Computed values

Al$_2$B$_2$N$_3$Sb [Amm2], at 16 GPa | DFT (PBE) | ρ: 4.474 g/cm3 | average nearest-neighbor distance: 1.680 Å | shortest Sb–X distance (X in the first shell): 2.365 Å | longest Sb bond length in the first coordination shell: 2.612 Å | change in cell volume: -23.60 %
indium orthotantalate [Cmmm] | r2SCAN meta-GGA | ρ: 8.059 g/cm3 | average nearest-neighbor distance: 2.004 Å | lattice parameter a: 6.754 Å | b-axis lattice constant: 6.981 Å | unit-cell parameter c: 3.144 Å | average of the 6 shortest interatomic distances from the Ta site: 1.998 Å